First-principles data

rhombohedral Ba2Pd6BSb [R-3m] by r²SCAN -> Ba 5p electron count per atom (filled states) 6.0, barycentre of the filled part of the Ba 5p band referenced to the Fermi energy -13.42 eV, Pd 4d electron count per atom (filled states) 9.4, barycentre of the filled part of the Pd 4d band referenced to the Fermi energy -2.85 eV, B 2p electron count per atom (filled states) 2.4, barycentre of the filled part of the B 2p band referenced to the Fermi energy -4.15 eV
orthorhombic La6CuAu5 [Immm] by r²SCAN -> density of electronic states at εF 0.83 per eV per atom
tetragonal CuZnS2 [P-4m2] by r²SCAN -> visible transmittance T_vis at a film thickness of 10 nm 87 %, hyperbolic spectral bandwidth Δ(ħω) 0.00 eV, avg. Im ε_inter for λ from 800 to 2500 nm 9.1
tetragonal MoMnFeAl [P4mm] by r²SCAN -> largest sphere-integrated spin magnetisation 3.32 Bohr magnetons
triclinic AlW3O8 [P-1] by r2SCAN+U -> elastic shear modulus 105 GPa, elastic modulus 273 GPa, Poisson coefficient 0.30, theoretical density 9.15 g/cm3, K 219 GPa, elastic anisotropy index Aᵁ 0.70
tetragonal Sc4Co3Zn [P4/mmm] by r²SCAN -> lightness (L*) 72, CIE 1976 a* coordinate 0.00, b* -3, chroma in the CIE L*a*b* colour space 3
C18H17FO2S [P-1] by r2SCAN+rVV10 -> hole mass mh at 9 degrees from [011] 3.8 m_e, hole mass mh at 21 degrees from [110] 18 m_e, effective hole mass along a direction tilted 26° from the normal to the b–c plane 46 m_e
rhombohedral Mg2TeS [R3m] by HSE -> theoretical smallest valence-to-conduction band separation at the same k-point 2.36 eV, theoretical SOC-corrected band gap 2.06 eV, theoretical SOC-corrected minimum direct gap 2.06 eV
trigonal YbFeTeO6 [P-31c] by r2SCAN+U -> absolute value of eQV_zz/h at the oxygen nucleus 5.97 MHz, highest zero-field quadrupole resonance frequency of the O nuclei 1.66 MHz
trigonal BaMg2Cl6 [P-31m] by r2SCAN+rVV10 -> electron effective mass in the ab plane 0.46 m_e, c-axis electron effective mass 0.44 m_e
La2YZnS5 [Cmc21] by r²SCAN -> average atomic basin volume of lanthanum from Bader analysis 21.4 Å3, average atomic basin volume of yttrium from Bader analysis 14.3 Å3, average atomic basin volume of zinc from Bader analysis 12.3 Å3, average atomic basin volume of sulfur from Bader analysis 26.7 Å3
tetragonal K4AuO4 [I4/m] by r²SCAN -> VB effective density of states at 300 K 5.5e+20 cm⁻³, valence-band separation Ev1 − Ev2 within the VBM spin channel 0.00 eV, separation of the valence-band edges of the two spin channels 0.18 eV
monoclinic CeRuGeSi [P21/m] by HSE -> theoretical Eg 0.00 eV
Fr2ScF5 [P4/mmm] by r²SCAN -> effective hole mass parallel to the ab plane 7.7 m_e, hole effective mass along c 5.4 m_e
rhombohedral CaAu8In3 [R3m] by r²SCAN -> interband ε2 at 3 eV 11, interband ε2 at 5 eV 5.1
orthorhombic LaSnH [Cmcm] by r²SCAN -> DOS(EF) (with SOC) 0.23 per eV per atom